First-principles data

Task: estimate the HSE06 result for arsenic on the sulfur site in AuGaS2 (R-3m, #166) (1 of 14 replaced) (remark: doubtful: it includes the strain energy of another functional's geometry).
Answer: substitution energy 2.25 eV

Q: What does LDA give for silicon on the selenium site in stannite copper zinc germanium selenide (1 of 16 replaced) (remark: doubtful: it includes the strain energy of another functional's geometry)?
A: The substitution energy is 2.02 eV.

Task: estimate the LDA result for Ga substituting for Ge in GeSi5 (Pmn21) (1 in 4).
Answer: substitution energy 0.62 eV

Q: What does PET-OMat-S (machine-learned potential) give for carbon on the boron site in TaMo2B2 (P4/mbm, #127) (1 of 12 replaced)?
A: The substitution energy is 1.82 eV.

Q: What does SevenNet-0 (machine-learned potential) give for antimony on the tin site in a sheet of SnO2 (tin dioxide) (1 of 12 replaced)?
A: The substitution energy is 1.22 eV.

Q: What does r²SCAN give for Al substituting for Si in SrRh2SiGe (Cmme) (1 in 6)?
A: The substitution energy is 0.29 eV.

Q: What does r²SCAN give for phosphorus on the nitrogen site in Ti4WC4N (R-3m, #166) (1 of 4 replaced)?
A: The substitution energy is 3.52 eV.

Q: What does HSE06+D3(BJ) give for mercury on the zinc site in beta-zinc oxalate (1 of 6 replaced) (remark: doubtful: it includes the strain energy of another functional's geometry)?
A: The substitution energy is 2.88 eV.

Task: estimate the SevenNet-l3i5 (machine-learned potential) result for oxygen on the phosphorus site (site 5 of 5) in ordered Ga0.625Al0.375P0.625As0.375 (Pm, #6) (1 of 10 replaced).
Answer: substitution energy -1.37 eV

Q: What does HSE06 give for Ga substituting for Zn in Sc4Zn (I4/mmm) (1 in 5)?
A: The substitution energy is -0.68 eV.

Task: estimate the r2SCAN+SOC result for carbon on the boron site in Mg2Sc2Ir4B (I4/mmm, #139) (1 of 4 replaced) (remark: doubtful: it includes the strain energy of another functional's geometry).
Answer: substitution energy 1.51 eV

Q: What does LDA give for copper on the cadmium site in CdAs2 (cadmium diarsenide) (I4122, #98) (1 of 8 replaced) (remark: doubtful: it includes the strain energy of another functional's geometry)?
A: The substitution energy is 1.00 eV.